First-principles data

Calculations on Sc3RhPdPtGa3 (space group P-6, #174) with r2SCAN meta-GGA yield a L* value of 77, a CIELAB a* of -4, a b* (CIELAB color) of 6 and a CIELAB chroma C* of 7.
With r2SCAN meta-GGA, we obtain for Y6Si2AsS3 (space group C2/m, #12) a L* value of 64, a CIELAB a* of 2, a b* (CIELAB color) of 2 and a CIELAB chroma C* of 3.
Calculations on CaLa2Au8 (space group C2/m, #12) with r2SCAN meta-GGA yield a L* value of 79, a CIELAB a* of 0.00, a b* (CIELAB color) of 12 and a CIELAB chroma C* of 12.
With r2SCAN meta-GGA, we obtain for InGa3Sn3 (space group P6_3/m, #176) a L* value of 96, a CIELAB a* of 0.00, a b* (CIELAB color) of 0.00 and a CIELAB chroma C* of 0.00.
Calculations on V6CoNi (space group Pm-3, #200) with r2SCAN meta-GGA yield a L* value of 87, a CIELAB a* of -1, a b* (CIELAB color) of 6 and a CIELAB chroma C* of 6.
Calculations on La9Mg5Ni4 (space group P4/mmm, #123) with r2SCAN meta-GGA yield a L* value of 80, a CIELAB a* of 0.00, a b* (CIELAB color) of 4 and a CIELAB chroma C* of 4.
With r2SCAN meta-GGA, we obtain for BaPd3Ag2 (space group P6/mmm, #191) a L* value of 79, a CIELAB a* of 2, a b* (CIELAB color) of 3 and a CIELAB chroma C* of 4.
With r2SCAN meta-GGA, we obtain for TiCuSn (space group I4/mmm, #139) a L* value of 75, a CIELAB a* of 2, a b* (CIELAB color) of 8 and a CIELAB chroma C* of 8.
With r2SCAN meta-GGA, we obtain for SrAu2Zn6 (space group P4/mmm, #123) a L* value of 90, a CIELAB a* of -4, a b* (CIELAB color) of -1 and a CIELAB chroma C* of 4.
With r2SCAN meta-GGA, we obtain for Ca4RuAg (space group C2/c, #15) a L* value of 81, a CIELAB a* of 1, a b* (CIELAB color) of 6 and a CIELAB chroma C* of 6.
With r2SCAN meta-GGA, we obtain for MgCo4Si6 (space group I-42m, #121) a L* value of 71, a CIELAB a* of 1, a b* (CIELAB color) of -2 and a CIELAB chroma C* of 2.
With r2SCAN meta-GGA, we obtain for TiCuGeSi (space group P4/nmm, #129) a L* value of 78, a CIELAB a* of -1, a b* (CIELAB color) of 4 and a CIELAB chroma C* of 5.